Computed values

[HSE06] SiO2 on Si(001), Si atom (bonded to 3 O at 1.63 to 1.66 Å and 1 Si at 2.42 Å; 1.4 Å from the defect's centre; 2.5 Å into the amorphous SiO2 from the interface) at an O vacancy (charge 0; 3.1 Å into the amorphous SiO2 from the interface) in a stack (remark: one small model of the interface): ground-state IAO charge of Si = 1.38 e